Computed values

hybrid DFT (HSE06) run on Br2 Se2 (Aea2) finished: theoretical least direct gap = 2.55 eV